Computed values

compound & symmetry & functional & calculated minimum direct band gap [eV] \\
\hline
GdCrBr$_6$ & No. 5 & r2SCAN+U+rVV10 & 2.29 \\
Ba$_3$MgRhO$_6$ & No. 167 & HSE06 hybrid DFT & 1.69 \\